Computed values

harmonic transition-state theory on RPBE//rev-vdW-DF2 gives the reaction CH3CH2OH* → CH3CH2O* + H* on Rh(111) precovered with 1.9 (MeCp) per nm² (1.57 nm² cell) (remark: the reactant is unbound in this method, so this means little) a log10 of the forward rate constant in s⁻¹ (200 °C) of 7.0, a log10 of the forward rate constant in s⁻¹ (300 °C) of 7.9 and a log10 of the forward rate constant in s⁻¹ (400 °C) of 8.6.
harmonic transition-state theory on r2SCAN+rVV10//rev-vdW-DF2 predicts that the reaction CH3OH* → CH3* + OH* on Al-terminated D0₂₃-ZrAl3(110) (remark: the same calculation in rev-vdW-DF2 missed its lab check on barriers; a lower path, on which other bonds change too, may exist) has a log10 of the forward rate constant in s⁻¹ (200 °C) of -0.4, a log10 of the forward rate constant in s⁻¹ (300 °C) of 2.0, a log10 of the forward rate constant in s⁻¹ (400 °C) of 3.6, a log10 of the backward rate constant in s⁻¹ (300 °C, per site at unit coverages) of -15.6 and a log10 of the reaction probability per collision from the gas (300 °C) of -7.0.
harmonic transition-state theory on rev-vdW-DF2 predicts that the dissociation step *CH2CO → *CH2 + *CO on the (100) facet of Ir (remark: this method missed its lab check on barriers) has a log10 of the forward rate constant in s⁻¹ (200 °C) of 8.6, a log10 of the forward rate constant in s⁻¹ (300 °C) of 9.6, a log10 of the forward rate constant in s⁻¹ (400 °C) of 10.4, a log10 of the backward rate constant in s⁻¹ (300 °C, per site at unit coverages) of 2.0 and a log10 of the reaction probability per collision from the gas (300 °C) of 0.0.
harmonic transition-state theory on rev-vdW-DF2 gives the reaction CH2N* → HCN* + H* on Al-terminated Ni2Al3(10-11) (remark: this method missed its lab check on barriers) a log10 of the forward rate constant in s⁻¹ (200 °C) of 1.2, a log10 of the forward rate constant in s⁻¹ (300 °C) of 3.3, a log10 of the forward rate constant in s⁻¹ (400 °C) of 4.8 and a log10 of the backward rate constant in s⁻¹ (300 °C, per site at unit coverages) of 3.5.
harmonic transition-state theory on r2SCAN+rVV10//rev-vdW-DF2 gives the reaction HfH(cyclo[CCHCHCHCH])(Cp)* → HfH(cyclo[CCHCHCHCH])* + (Cp)* on Hf/N-terminated HfN(100) (remark: the same calculation in rev-vdW-DF2 missed its lab check on barriers) a log10 of the forward rate constant in s⁻¹ (200 °C) of 5.3, a log10 of the forward rate constant in s⁻¹ (300 °C) of 6.7, a log10 of the forward rate constant in s⁻¹ (400 °C) of 7.7 and a log10 of the backward rate constant in s⁻¹ (300 °C, per site at unit coverages) of 9.2.
harmonic transition-state theory on rev-vdW-DF2 gives dissociation of adsorbed Ru(cyclo[C(CHCH3)CHCHCHCH]) into Ru* and cyclo[C(CHCH3)CHCHCHCH]* on Ru(0001) (remark: this method missed its lab check on barriers; an adsorbate's ring lies on the surface, and has nearly left its metal; the barrier may be too low, as DFT didn't follow the whole path) a log10 of the forward rate constant in s⁻¹ (200 °C) of 7.8, a log10 of the forward rate constant in s⁻¹ (300 °C) of 8.8 and a log10 of the forward rate constant in s⁻¹ (400 °C) of 9.4.
harmonic transition-state theory on rev-vdW-DF2 predicts that the reaction Ti(N(CH3)2)3(Cp)* → Ti(cyclo[CCHCHCHCH])(N(CH3)2)3* + H* on Si-terminated C54-TiSi2(111) precovered with 4.4 I per nm² (1.82 nm² cell) (remark: this method missed its lab check on clean surfaces' barriers; the layer rearranges into a higher form than its reference, and a lower one may exist; may be too fast, as any rise to the separated fragments isn't counted) has a log10 of the forward rate constant in s⁻¹ (200 °C) of 0.4, a log10 of the forward rate constant in s⁻¹ (300 °C) of 2.1, a log10 of the forward rate constant in s⁻¹ (400 °C) of 3.4 and a log10 of the reaction probability per collision from the gas (300 °C, if the layer doesn't block it) of -11.4.
harmonic transition-state theory on RPBE//rev-vdW-DF2 predicts that the reaction Ti(HN(CH3)2)(N(CH3)2)2CpN* → Ti(N(CH3)2)2CpN* + HN(CH3)2* on N/Ti-terminated TiN(100) (remark: only an estimate, as no saddle converged) has a log10 of the forward rate constant in s⁻¹ (200 °C) of 10.3, a log10 of the forward rate constant in s⁻¹ (300 °C) of 10.7, a log10 of the forward rate constant in s⁻¹ (400 °C) of 11.0 and a log10 of the backward rate constant in s⁻¹ (300 °C, per site at unit coverages) of 8.8.
harmonic transition-state theory on rev-vdW-DF2 predicts that the dissociation of SiCl2F* into SiClF* and Cl* on the Si-terminated HfSi(210) surface (lattice parameters b < c < a) (remark: this method missed its lab check on barriers) has a log10 of the forward rate constant in s⁻¹ (200 °C) of 11.9, a log10 of the forward rate constant in s⁻¹ (300 °C) of 12.1, a log10 of the forward rate constant in s⁻¹ (400 °C) of 12.2 and a log10 of the backward rate constant in s⁻¹ (300 °C, per site at unit coverages) of 11.0.
harmonic transition-state theory on optB88-vdW//rev-vdW-DF2 gives the reaction Si2H6* → 2 SiH3* on Si-terminated tetragonal WSi2(112) precovered with 4.0 N(CH3)2 per nm² (1.24 nm² cell) (remark: the same calculation in rev-vdW-DF2 missed its lab check on clean surfaces' barriers; DFT didn't follow the whole path) a log10 of the forward rate constant in s⁻¹ (200 °C) of -3.7, a log10 of the forward rate constant in s⁻¹ (300 °C) of -1.2, a log10 of the forward rate constant in s⁻¹ (400 °C) of 0.5, a log10 of the backward rate constant in s⁻¹ (300 °C, per site at unit coverages) of -4.7 and a log10 of the reaction probability per collision from the gas (300 °C, if the layer doesn't block it) of -12.8.
harmonic transition-state theory on RPBE//rev-vdW-DF2 predicts that the formation of Co(PF3)4* and H* from CoH(PF3)4* on the Co/Si-terminated CoSi(100) slab at an initial coverage of 14.1 Si* per nm² (1.56 nm² cell) (remark: the surface itself rearranges; may be too fast, as any rise to the separated fragments isn't counted; the reactant is unbound in this method, so this means little) has a log10 of the forward rate constant in s⁻¹ (200 °C) of 9.3, a log10 of the forward rate constant in s⁻¹ (300 °C) of 10.0 and a log10 of the forward rate constant in s⁻¹ (400 °C) of 10.5.
harmonic transition-state theory on RPBE//rev-vdW-DF2 gives the breakup of surface-bound (CH3)2NNH2 into adsorbed N(CH3)2 and NH2 fragments on the (110) face of molybdenum already carrying 1.8 CH2CHCHCH2 per square nanometer (1.12 nm² cell) (remark: the layer has a lower arrangement that the search missed; may be too fast, as any rise to the separated fragments isn't counted) a log10 of the forward rate constant in s⁻¹ (200 °C) of 12.7, a log10 of the forward rate constant in s⁻¹ (300 °C) of 12.9 and a log10 of the forward rate constant in s⁻¹ (400 °C) of 13.1.
harmonic transition-state theory on RPBE//rev-vdW-DF2 predicts that the Si2H6* → SiH3SiH2* + H* step on IrSi(011) with Si termination, axes b < a < c, and 8.9 Cl per nm² preadsorbed (1.57 nm² cell) (remark: the reactant is unbound in this method, so this means little) has a log10 of the forward rate constant in s⁻¹ (200 °C) of -9.6, a log10 of the forward rate constant in s⁻¹ (300 °C) of -6.2 and a log10 of the forward rate constant in s⁻¹ (400 °C) of -3.8.
harmonic transition-state theory on optB88-vdW//rev-vdW-DF2 predicts that Cl loss from SiCl4* to give SiCl3* and Cl* on the Si-terminated (10-12) facet of TaSi2 already carrying 6.5 Br adatoms per nm² (1.53 nm² cell) (remark: the same calculation in rev-vdW-DF2 missed its lab check on clean surfaces' barriers; the barrier may be too high, as the path starts above the reactants' lowest state; the layer rearranges into a higher form than its reference, and a lower one may exist; DFT didn't follow the whole path; may be too fast, as any rise to the separated fragments isn't counted) has a log10 of the forward rate constant in s⁻¹ (200 °C) of -11.7, a log10 of the forward rate constant in s⁻¹ (300 °C) of -7.5, a log10 of the forward rate constant in s⁻¹ (400 °C) of -4.6 and a log10 of the reaction probability per collision from the gas (300 °C, if the layer doesn't block it) of -19.3.
harmonic transition-state theory on optB88-vdW//rev-vdW-DF2 predicts that the reaction [CH3][N]1[SiH2]2[N]([CH3])[C]12[CH3]* → [CH3][N]1[SiH]2[N]([CH3])[C]12[CH3]* + H* on Ni/Si-terminated NiSi(010) (axes b < a < c) (remark: the same calculation in rev-vdW-DF2 missed its lab check on barriers; a bond is so stretched that an adsorbate may be little more than its pieces) has a log10 of the forward rate constant in s⁻¹ (200 °C) of 11.7, a log10 of the forward rate constant in s⁻¹ (300 °C) of 12.0 and a log10 of the forward rate constant in s⁻¹ (400 °C) of 12.2.
harmonic transition-state theory on RPBE//rev-vdW-DF2 gives the reaction Cu(vtms)* → Cu* + vtms* on Al/Cu-terminated η2-CuAl(001) (axes b < c < a) (vtms: vinyltrimethylsilane, SiC5H12) (remark: DFT didn't follow the whole path) a log10 of the forward rate constant in s⁻¹ (200 °C) of 6.8, a log10 of the forward rate constant in s⁻¹ (300 °C) of 7.7, a log10 of the forward rate constant in s⁻¹ (400 °C) of 8.4 and a log10 of the backward rate constant in s⁻¹ (300 °C, per site at unit coverages) of 7.0.